Simulation summary

compound & case & theory & remark & chain tilt θ$_{t}$ away from the perpendicular to the surface [deg] \\
\hline
bare (001)-oriented monoclinic HfO$_{2}$ surface & ordered monolayer of the phosphonic acid C11H23O3P (R-PO(OH)2 → RPO3H* + H*, R = undec-10-enyl, H* on a surface anion), 3.79 molecules/nm², 1 per cell & rev-vdW-DF2 & this kind of calculation missed its lab check; such tilts were far too large; includes a rearrangement of the surface & 49 \\
clean iridium (111) surface & ordered monolayer of the alkyne C6H10 (R-C≡CH → RCC* + ½ H2, R = butyl), 5.24 molecules/nm², 1 per cell & rev-vdW-DF2 & this kind of calculation missed its lab check; such tilts were far too large & 12 \\
clean nickel (111) surface & ordered monolayer of the alcohol C10H5F17O (R-OH → RO* + ½ H2, R = 1H,1H,2H,2H-perfluorodecyl), 2.75 molecules/nm², 1 per cell & rev-vdW-DF2 & this kind of calculation missed its lab check; such tilts were far too large & 46 \\
clean cobalt (0001) surface & ordered monolayer of the carboxylic acid C12H25NO2 (R-COOH → RCOO* + ½ H2, R = 11-aminoundecyl), 3.81 molecules/nm², 1 per cell & rev-vdW-DF2 & this kind of calculation missed its lab check; such tilts were far too large & 46 \\
clean GaN(10-10) & ordered monolayer of the carboxylic acid C12H22O2 (R-COOH → RCOO* + H*, R = undec-10-enyl, H* on a surface anion), 3.04 molecules/nm², 1 per cell & rev-vdW-DF2 & this kind of calculation missed its lab check; such tilts were far too large & 58 \\